1. α-cristobalite SiO2(101) with 4.9 single silanols per nm², loss peak (mostly the O-H stretch of hydrogen-bonded OH bonded to Si) in the infrared difference spectrum (after less before, reacting groups only, field normal to the surface, 20 cm-1 line width) of the step O-Ru(EtCp)* + N2H4 → O-Ru(NHNH2)* + EtCpH (earlier: Ru(EtCp)(dmpd) binds at O-H and loses dmpd as Hdmpd; dmpd = 2,4-dimethylpentadienyl), 1.6 nm² cell: r2SCAN+rVV10 (remark: such values missed their lab check in r2SCAN+rVV10; the product may have lower forms) harmonic frequency 3523 cm^-1